First-principles data

Crystal	Theory	Result
Ga30In6N36:(Zn–P)	HSE06 multiphonon capture (equal parabolas, linear coupling) plus radiative capture	log10 of the hole capture coefficient -9.98 cm³/s
Mg-doped Al6Ga30N36	HSE06 multiphonon capture (equal parabolas, linear coupling) plus radiative capture	log10 of the hole capture coefficient -4.14 cm³/s
Be-doped AlN	HSE06 multiphonon capture (equal parabolas, linear coupling) plus radiative capture	log10 of the hole capture coefficient -4.55 cm³/s
C-doped Al21Ga9In6N36	HSE06 multiphonon capture (equal parabolas, linear coupling) plus radiative capture	log10 of the hole capture coefficient -10.2 cm³/s
Sr in Ga32In4N36	HSE06 multiphonon capture (equal parabolas, linear coupling) plus radiative capture	log10 of the hole capture coefficient -7.50 cm³/s
Sr in Al30Ga6N36	HSE06 multiphonon capture (equal parabolas, linear coupling) plus radiative capture	log10 of the hole capture coefficient -10.7 cm³/s
Cd-doped Al18Ga12In6N36	HSE06 multiphonon capture (equal parabolas, linear coupling) plus radiative capture	log10 of the hole capture coefficient -7.00 cm³/s
Sr–O in Al4Ga32N36	HSE06 multiphonon capture (equal parabolas, linear coupling) plus radiative capture	log10 of the hole capture coefficient -6.61 cm³/s
C in Ga30In6N36	HSE06 multiphonon capture (equal parabolas, linear coupling) plus radiative capture	log10 of the hole capture coefficient -8.54 cm³/s
C-doped GaN	HSE06 multiphonon capture (equal parabolas, linear coupling) plus radiative capture	log10 of the hole capture coefficient -6.47 cm³/s
Ca–S in Ga32In4N36	HSE06 multiphonon capture (equal parabolas, linear coupling) plus radiative capture	log10 of the hole capture coefficient -6.61 cm³/s
Be-doped Al26Ga10N36	HSE06 multiphonon capture (equal parabolas, linear coupling) plus radiative capture	log10 of the hole capture coefficient -4.62 cm³/s
Mg-doped Al10Ga26N36	HSE06 multiphonon capture (equal parabolas, linear coupling) plus radiative capture	log10 of the hole capture coefficient -4.22 cm³/s
Cd in Al8Ga28N36	VASP (PBE+U)	log10 of the hole capture coefficient -7.23 cm³/s; radiative electron capture coefficient 0.478 10⁻¹³ cm³/s